First-principles data

formula  symmetry  system  method  cleaving energy [J m-2]
Ga3SeS2  C2/m  2D sheet, 3 ML  PET-OMat-S+D3(BJ) (machine-learned potential)  0.28